Computed values

the reaction Mo(CH2CHCH2)Cp(CO)2* → Mo(CH2CHCH2)(CO)2* + (Cp)* on Mo(321) by harmonic transition-state theory on r2SCAN+rVV10//rev-vdW-DF2 (remark: the same calculation in rev-vdW-DF2 missed its lab check on barriers; the barrier may be far too high, as the path may not begin at the reactant's lowest pose) -> 200 °C forward rate constant, log10(k/s⁻¹) 2.1, 300 °C forward rate constant, log10(k/s⁻¹) 4.3, 400 °C forward rate constant, log10(k/s⁻¹) 5.8, log10 k_b (s⁻¹ per site, unit coverages) at 300 °C -11.0, log10 of the reactive sticking probability at 300 °C 0.0
reaction Ru(acac)* + H* → Ru* + Hacac* on Ru(10-11), Hacac: acetylacetone (enol), acac: acetylacetonate by harmonic transition-state theory on rev-vdW-DF2 (remark: this method missed its lab check on barriers; close to its periodic image, so may depend on the cell's size; the saddle is only one stage's, and another may be higher; DFT didn't follow the whole path) -> log10 k_fwd (s⁻¹ per site, unit coverages) at 200 °C -3.3, log10 k_fwd (s⁻¹ per site, unit coverages) at 300 °C -0.4, log10 k_fwd (s⁻¹ per site, unit coverages) at 400 °C 1.6, log10 k_b (s⁻¹ per site, unit coverages) at 300 °C 6.2
elementary step CH₂C* + O* → CHC* + OH* on Ir(111) by harmonic transition-state theory on rev-vdW-DF2 (remark: this method missed its lab check on barriers) -> log10 k_fwd (s⁻¹ per site, unit coverages) at 200 °C -2.4, log10 k_fwd (s⁻¹ per site, unit coverages) at 300 °C 0.4, log10 k_fwd (s⁻¹ per site, unit coverages) at 400 °C 2.3, log10 k_b (s⁻¹ per site, unit coverages) at 300 °C 7.5
reaction SiH* → H* + Si* on Si-terminated C49-TiSi2(021) (axes a < c < b) by harmonic transition-state theory on r2SCAN+rVV10//rev-vdW-DF2 (remark: the same calculation in rev-vdW-DF2 missed its lab check on barriers) -> 200 °C forward rate constant, log10(k/s⁻¹) 8.4, 300 °C forward rate constant, log10(k/s⁻¹) 9.2, 400 °C forward rate constant, log10(k/s⁻¹) 9.7, log10 k_b (s⁻¹ per site, unit coverages) at 300 °C 8.4
*CH₂N → *HCN + *H on theta-CuAl₂(001) (Al-terminated) by harmonic transition-state theory on rev-vdW-DF2 (remark: this method missed its lab check on barriers; the surface itself rearranges) -> 200 °C forward rate constant, log10(k/s⁻¹) 1.1, 300 °C forward rate constant, log10(k/s⁻¹) 3.3, 400 °C forward rate constant, log10(k/s⁻¹) 4.8, log10 k_b (s⁻¹ per site, unit coverages) at 300 °C 9.7
H₂O_ads + O_ads → 2 OH_ads on the (211) surface of rhodium by harmonic transition-state theory on RPBE//rev-vdW-DF2 (remark: the barrier may be too low, as DFT didn't follow the whole path; a lower minimum lies just before the saddle) -> log10 k_fwd (s⁻¹ per site, unit coverages) at 200 °C 9.5, log10 k_fwd (s⁻¹ per site, unit coverages) at 300 °C 9.7, log10 k_fwd (s⁻¹ per site, unit coverages) at 400 °C 9.9
surface reaction CH₃N(ads) → CH₃(ads) + N(ads) on TiN(100) with mixed N/Ti termination by harmonic transition-state theory on RPBE//rev-vdW-DF2 -> 200 °C forward rate constant, log10(k/s⁻¹) -19.2, 300 °C forward rate constant, log10(k/s⁻¹) -13.7, 400 °C forward rate constant, log10(k/s⁻¹) -9.9, log10 k_b (s⁻¹ per site, unit coverages) at 300 °C -1.3
dissociation of adsorbed CH₃CHCH₂ into adsorbed CH₂CHCH₂ and an adsorbed H atom on Si-terminated PtSi(011) (axes b < a < c) by harmonic transition-state theory on r2SCAN+rVV10//rev-vdW-DF2 (remark: the same calculation in rev-vdW-DF2 missed its lab check on barriers; no saddle, as the path falls straight to the products) -> 200 °C forward rate constant, log10(k/s⁻¹) 1.0, 300 °C forward rate constant, log10(k/s⁻¹) 3.1, 400 °C forward rate constant, log10(k/s⁻¹) 4.6, log10 k_b (s⁻¹ per site, unit coverages) at 300 °C 1.0, log10 of the reactive sticking probability at 300 °C 0.0